First-principles data

Within DFT (r2SCAN), the (3-2-12) surface of Cs6Pd3C4 (R-3) is found to have a γ_surf of 0.29 J/m².
The (10-11) facet of hexagonal Ca3PbO (P6_3/mmc, no. 194) was studied in DFT (r2SCAN) (remark: may be polar), where its γ_surf equals 0.91 J/m².
The (010) facet of orthorhombic ScInAl2O6 (Pmc2_1, no. 26) was studied in DFT (r2SCAN), where its γ_surf equals 1.75 J/m².
Within DFT (r2SCAN), the (001) facet of orthorhombic LaSc3O5 (Cmcm, no. 63) is found to have a γ_surf of 1.14 J/m².
Within DFT (r2SCAN), the (111) facet of tetragonal ordered Ba0.5Sr1.5GaNbO6 (P4/nmm, no. 129) is found to have a γ_surf of 1.28 J/m².
Within r2SCAN+rVV10, the (102) surface of CuZn2GaTe4 (I-42m) is found to have a γ_surf of 0.49 J/m².
Within r2SCAN+rVV10, the (110) facet of monoclinic Al2Te2S (Cc, no. 9) (remark: may be polar) is found to have a γ_surf of 0.59 J/m².
Within DFT (r2SCAN), the (10-10) facet of trigonal Pt7RhO15F (P3_1, no. 144) (remark: may be polar) is found to have a γ_surf of 1.66 J/m².
Within r2SCAN+rVV10, the (100) surface of Mg3HfO2(BO3)2 (P21/c) is found to have a γ_surf of 1.21 J/m².
The (100) facet of monoclinic Mg2PtTi2O8 (C2/m, no. 12) was studied in DFT (r2SCAN), where its γ_surf equals 0.88 J/m².
Within r2SCAN+rVV10, the (102) facet of defect chalcopyrite CdAl2Te4 is found to have a γ_surf of 0.55 J/m².
The (010) facet of orthorhombic Cs2Sc4O7 (Cmc2_1, no. 36) was studied in r2SCAN+rVV10, where its γ_surf equals 1.04 J/m².
Within DFT (PBEsol), the (113) facet of tetragonal ScTiTaOs4Al (P4/mmm, no. 123) is found to have a γ_surf of 3.09 J/m².
Within DFT (r2SCAN), the (0001) facet of PbSb2O6-type MnSb2O6 (remark: may be polar) is found to have a γ_surf of 1.65 J/m².
The (001) facet of tetragonal Hf2TaC3 (I4/mmm, no. 139) was studied in DFT (r2SCAN), where its γ_surf equals 1.81 J/m².
The (11-20) facet of trigonal ordered BeSe0.75S0.25 (P3m1, no. 156) was studied in DFT (r2SCAN), where its γ_surf equals 0.49 J/m².
The (0001) facet of rhombohedral TlMg6Zn7Te7Se7 (R3, no. 146) was studied in DFT (r2SCAN) (remark: may be polar), where its γ_surf equals 0.48 J/m².
Within DFT (r2SCAN), the (31-3) facet of monoclinic BaIr2P2 (C2/c, no. 15) is found to have a γ_surf of 0.90 J/m².
Within DFT (r2SCAN), the (100) facet of cubic Li3Bi3Te2O12 (Ia-3d, no. 230) is found to have a γ_surf of 1.00 J/m².
The (151) facet of orthorhombic TiVB3 (Cmcm, no. 63) was studied in DFT (PBEsol), where its γ_surf equals 3.75 J/m².
The (10-13) surface of NiAg2Sn3 (P63/mmc) (no spin) was studied in r2SCAN+rVV10, where its γ_surf equals 0.92 J/m².
Within r2SCAN+rVV10, the (010) facet of orthorhombic Pd4PtIn2Al (Pbam, no. 55) is found to have a γ_surf of 1.73 J/m².
The (0001) surface of KBeAs (P63/mmc) was studied in r2SCAN+rVV10 (remark: may be polar), where its γ_surf equals 1.14 J/m².
Within DFT (r2SCAN), the (110) facet of cubic BaPbAlSbO6 (F-43m, no. 216) is found to have a γ_surf of 0.94 J/m².
The (10-1) facet of monoclinic Y2WC2 (C2/c, no. 15) was studied in DFT (r2SCAN), where its γ_surf equals 1.47 J/m².
Within DFT (r2SCAN), the (001) facet of monoclinic ThZr5C2N4 (P2_1/m, no. 11) is found to have a γ_surf of 1.01 J/m².
Within r2SCAN+rVV10, the (21-30) surface of Cd(SH)Br (P63mc) is found to have a γ_surf of 0.32 J/m².
Within DFT (r2SCAN), the (021) facet of monoclinic Na2TiO3 (Cc, no. 9) (remark: may be polar) is found to have a γ_surf of 0.95 J/m².
Within DFT (r2SCAN), the (210) facet of cubic Sr8Hf3Ge5O24 (Pm-3m, no. 221) is found to have a γ_surf of 1.44 J/m².
Within DFT (r2SCAN), the (110) facet of tetragonal RhPt6Ge (I4mm, no. 107) is found to have a γ_surf of 1.38 J/m².
Within r2SCAN+rVV10, the (101) surface of Sr3Al2N4 (Pnna) is found to have a γ_surf of 1.30 J/m².
Within r2SCAN+rVV10, the (110) facet of cubic Ac2Th2O7 (Fd-3m, no. 227) is found to have a γ_surf of 1.24 J/m².